At the HSE06 level, a missing silicon atom adjacent to a sulfur dopant on a carbon site (v(Si)–S(C)) in 4H-silicon carbide in P6₃mc, no. 186 (4H polytype, charge -1, spin 1/2, on the hexagonal site of C and the quasi-cubic site of Si, about C1 symmetry, nucleus: C with 3 Si at 1.79 Å, 3.41 Å from the atom with the most spin) shows a carbon-13 contact hyperfine coupling of 7.74 MHz, an anisotropic ¹³C HFC A_aniso (A∥ = A_iso + 2A_aniso) of 3.36 MHz, a Voronoi atomic spin population ρ of 0.033 electrons, an integrated s spin density inside the atomic PAW sphere of 0.002 electrons and a p-projected spin magnetization within the atom's PAW sphere of 0.017 electrons. According to rev-vdW-DF2, scandium substituting for a single rhodium atom 3.3 Å beneath the silicon-terminated (011) surface of RhSi in the MnP structure (c > a > b cell setting) (remark: this method missed its lab check on pure metals) has a ΔE_sub (Sc from Sc(s), Rh to Rh(s)) of 0.81 eV. According to r²SCAN-D4/SMD//B3LYP-D4, the aqueous cleavage of the Si-N bond of Si(OH)3-NHSiH3 (a cluster model of silicon nitride) by HF (2 further explicit waters, etchant at 1 mol/L, associative path) (remark: this method missed its lab check; ωB97M-V's Si-N barriers are far below those from measured etch rates) has a Δ‡G at 25 °C (greatest increase from the reactants or any preceding local minimum) of 46.4 kJ mol⁻¹ and a log10 of the reaction rate per bond in 1/s from the Eyring equation at 25 °C with 1 M etchant of 4.7. According to RPBE//r²SCAN+rVV10, the ligand transfer F* + Ga(CH3)3 → CH3* + GaF(CH3)2, which hands CH3 to a top Hf atom (originally bonded to 5 F and 3 O) on fluorine-terminated m-HfO₂(1̄11) with a F surface density of 18.3 nm⁻² (1.31 nm^2 surface supercell) (remark: not checked against measurements; the starting site has a lower form; the surface is metastable, as it has a lower form) has an E(most strongly bound state found) − E(separated reactants) of -0.84 eV and a reaction energy from the most strongly bound state found to the separated products of 1.93 eV. According to r²SCAN, lithium at an interstitial site adjacent to a beryllium dopant on a gallium site (Liᵢ–Be(Ga)) in gallium arsenide (charge 0, C3v symmetry, local vibrational mode: the 4th highest of 4) (remark: may depend on the cell's size and k-points) has a harm. freq. of 325 cm-1 and a harmonic wavenumber ν̃ of the ⁶Li-labeled defect (⁶Li replacing ⁷Li) of 344 cm-1. At the rev-vdW-DF2 level, CoCl adsorbed on the CH₃-precovered Si-terminated CoSi₂(111) surface (5.4 CH₃/nm²) (cell cross-section 1.12 nm^2) (remark: the surface itself rearranges) shows a shortest Co–Si bond length between adsorbate and surface of 2.20 Å, a minimum Co-Co bond length between adsorbate and surface of 2.50 Å, a shortest Cl–Si bond length between adsorbate and surface of 2.28 Å and an internal Co-Cl bond length of the adsorbate of 2.36 Å. At the HSE06 ΔSCF on r²SCAN geometries level, an O atom (neighbours Ga at 1.86 Å (which has 4 O), Ga at 1.89 Å (4 O), Ga at 1.93 Å (5 O); 2.45 Å from the defect) at interstitial H (charge -1; as H on metal; nearest metals Ga at 1.7 Å, Ga at 1.8 Å, Ga at 2.8 Å, Ga at 3.0 Å and Ga at 3.6 Å) in a-Ga-Zn-O (cation ratio Ga:Zn = 5:1) (remark: not checked against measurements; a learned potential made the glass; usually not the lowest form at this charge; includes a lasting rearrangement of the glass; without the cell's charged background, about 0.2 eV higher per unit of positive charge) shows an oxygen 1s core-level binding energy minus its mean value in the film without defects of -0.37 eV. According to r²SCAN, defect complex of N_O and H near the interface of amorphous HfO₂ on amorphous InGaZn₄O₇ (at a depth of 2.7 Å in amorphous InGaZn₄O₇ from interface 1) (remark: one site in one model; the glass itself may hold the carrier; the passivant doesn't stay bonded at the defect; includes a wider rearrangement of the stack; an unsure charge correction; its depth differs with its charge; the same calculation in HSE06 missed its lab check) has an E(+6/+5) − EV, with EV of amorphous InGaZn₄O₇ of 0.39 eV and an E(+5/0) − EV, with EV of amorphous InGaZn₄O₇ of 1.03 eV. At the LAK ΔSCF on r²SCAN geometries level, an O atom (of a hydroxyl; neighbours Ga at 1.94 Å (which has 3 O), Ga at 1.99 Å (5 O); H at 0.974 Å; 0.97 Å from the defect) at interstitial H (charge -1; as a hydroxyl; nearest metals Ga at 2.3 Å, Ga at 2.5 Å, Ga at 2.5 Å, Zn at 3.0 Å and Zn at 3.5 Å) in a-Ga-Zn-O (cation ratio Ga:Zn = 1:2) (remark: a learned potential made the glass; metals trap two of the electrons, and in HSE06 such forms are almost never as stable as charge +1; without the cell's charged background, about 0.2 eV higher per unit of positive charge) shows an oxygen 1s core-level binding energy minus its mean value in the film without defects of 0.80 eV. According to DD-r²SCAN, Al on Si's site next to C on Si's site in β-Si3N4 in P63/m (net spin 1 μB at charge 0 and 0 μB at charge -1, in a metastable form at charge -1) (remark: such values missed their lab check) has a reorganization energy in charge state 0, from the optimized geometry of charge state -1 of 0.95 eV, a S (q = 0, from the q = -1 geometry) of 13, an effective phonon frequency ħΩ for charge state 0 in the 0/-1 configuration coordinate diagram of 64 meV, a reorganization energy in charge state -1, from the optimized geometry of charge state 0 of 1.02 eV, a S (q = -1, from the q = 0 geometry) of 13 and an effective phonon frequency ħΩ for charge state -1 in the 0/-1 configuration coordinate diagram of 70 meV. At the HSE06 level, F on O's site next to a vacancy of O in alpha-Al2O3 in R-3c (net spin 0 μB at charge +3 and 1 μB at charge +2, in a metastable form at charge +2) (remark: the pair isn't bound at some charges; such energies were too low in their lab check) shows an Eem for electron capture at q = +3 (vertical, if radiative) of 2.71 eV, a vertical optical ionization energy, electron to the conduction band, initial charge state +2 of 6.14 eV, a vertical PL energy, valence band hole captured by the defect at q = +2 of 1.97 eV and an E_abs for hole photoemission to the valence band from q = +3 (vertical) of 5.40 eV. At the r²SCAN on HSE06 geometries level, hydrogen at an interstitial site adjacent to a carbon dopant on a boron site (Hᵢ–C(B)) in cubic boron nitride (charge +1, spin 1/2, about C3v symmetry, nucleus: B with 4 N at 1.54 to 1.62 Å, 2.58 Å from the atom with the most spin, mean of 6 alike) shows a ¹¹B nuclear quadrupole coupling eQV_zz/h of 0.79 MHz and a Voronoi atomic spin population ρ of 0.006 electrons. According to PBEsol, a freestanding 1.1-nm-thick (110)-oriented thin film of cubic cobalt in Fm3̄m, no. 225 (number of atomic layers N = 9) (remark: not checked against measurements) has an energy ΔE above the bulk crystalline phase (T = 0 K) of 0.340 eV/atom and an effective surface energy γ_eff at 0 K (excess energy per nominal area) of 2.89 J/m². At the ωB97M-V/SMD//B3LYP-D4 level, Si–C bond cleavage of SiF₃–CH₂SiH₃, a SiC/SiCO cluster model, by two HF in aqueous solution (3 extra explicit H2O, [preassociated etchant] = 1 M, associative mechanism) (remark: this method missed its lab check; the change with temperature is unreliable) shows a Δ‡G at 80 °C (greatest increase from the reactants or any preceding local minimum) of 150.7 kJ mol⁻¹ and a decadic logarithm of the Eyring–Polanyi rate per bond in s⁻¹ at 80 °C with the pre-formed etchant complex at 1 mol dm⁻³ of -9.4. At the HSE06 ΔSCF on r²SCAN geometries level, an O atom (of a hydroxyl; neighbours Ga at 1.91 Å (which has 5 O), Zn at 1.93 Å (4 O); H at 0.984 Å; 0.98 Å from the defect) at interstitial H (charge +1; as a hydroxyl; nearest metals Ga at 2.4 Å, Ga at 2.5 Å, Zn at 2.5 Å, Ga at 2.6 Å and Ga at 3.4 Å) in a-Ga-Zn-O (cation ratio Ga:Zn = 2:1) (remark: a learned potential made the glass; includes a lasting rearrangement of the glass; without the cell's charged background, about 0.2 eV higher per unit of positive charge) shows an oxygen 1s core-level binding energy minus its mean value in the film without defects of 0.48 eV. According to r²SCAN+rVV10, a Zr atom (bonded to 4 Cl, and to 2 N of the surface) of intact adsorbed ZrCl4 on AlN(10-10), with one NH2 on each top Al and one H on each top N (coverage 1.08 per nm²) has a shortest Zr–Cl bond length of 2.38 Å, a longest Zr–Cl bond of 2.46 Å, a d_min(Zr_ads–N_surf) of 2.36 Å, a longest adsorbate–surface Zr–N bond of 2.37 Å and a vertical offset Δz from the highest non-H atom of the pre-adsorption surface of 1.8 Å. At the optB88-vdW//rev-vdW-DF2 level, the reaction SiBr3* → SiBr2* + Br* on Mo/Si-terminated tetragonal MoSi2(110) (remark: the same calculation in rev-vdW-DF2 missed its lab check) shows an activation energy from the adsorbed reactant of 0.10 eV. According to r²SCAN, iron diffusion by exchange with a vacancy in hexagonal palladium silicide in P6̄2m, no. 189 (substitutional on the Pd site, paired with V_Pd) has a q_Bader(Fe) at the transition state of 0.42 e, a magnetic moment of Fe at the transition state of 2.45 Bohr magnetons, a defect relaxation volume in the saddle-point configuration of 1.3 Å³, a closest Fe-Si contact in the saddle-point configuration of 2.39 Å and a closest Fe-Pd contact in the saddle-point configuration of 2.73 Å. At the HSE06 ΔSCF level, an O atom (bonded to 4 Hf at 2.05 to 2.30 Å; 2.5 Å from the defect's centre; 3.4 Å into the amorphous HfO2 from the interface) at an O vacancy (charge +2; 2.7 Å into the amorphous HfO2 from the interface) in a stack of HfO₂/Si(001) stack (remark: atoms' shifts narrowly missed their lab check; one small model of the interface; includes a wider rearrangement of the stack; atoms move off their sites) shows an EB − ⟨EB⟩ for O 1s (average taken inside the amorphous HfO₂ without the defect) of 0.47 eV. According to ωB97M-V//ωB97X-D3(BJ), the product complex of the gas-phase ligand exchange Cu(acac)2 + SiCl₄ → Cu(acac)Cl + SiCl₃OC(CH₃)(CHC(CH₃)(O)) (doublet; acac: acetylacetonate) (remark: not checked against measurements) has an enthalpy relative to the separated reactants at 298 K of -25.8 kJ mol⁻¹. According to r²SCAN, a free-standing [21̄1̄0] NW (diameter 0.56 nm) of trigonal intermetallic Cu₂Al₃ in P3̄m1, no. 164 (7 atoms/cell, cell formula Al₄Cu₃) has a density of states at the Fermi level of 0.314 states/(eV atom). At the RPBE on rescaled r²SCAN geometries level, an extra He atom in amorphous TiN (mean over cells, without zero-point energy) (remark: not checked against measurements; for H in metallic glasses such barriers are mostly above the measured ones; a learned potential made the glass) shows an activation energy of permeability per atom relative to He gas of 3.09 eV and an activation energy for diffusion of 2.05 eV. According to PBEsol on HSE06 geometries, an yttrium dopant on a tin site (Y(Sn)) in rutile tin dioxide (charge 0, spin 1/2, about Cs symmetry, nucleus: Y with 6 O at 2.13 to 2.38 Å, part of the defect, 2.38 Å from the atom with the most spin) (remark: the isotropic part lacks core polarization) has an A_iso(⁸⁹Y) of 2.84 MHz and an anisotropic ⁸⁹Y hyperfine parameter b (A∥ = a + 2b) of 0.08 MHz. At the DD-RSH-CAM level, Pd on Ge's site in Ge4Se3S in P-1 (an ordered alloy, on the 2i site with 1 S + 2 Se neighbours at a mean 2.53 Å) (remark: may be too deep) shows a ZPL (h⁺ capture at q = -2) of 0.89 eV.